TaTiO$_4$ (010) surface (Cmmm, No. 65) by r2SCAN → surface energy 0.61 J m⁻²
AlReSi (101) surface (P4/nmm, No. 129) by r2SCAN → surface energy 2.70 J m⁻²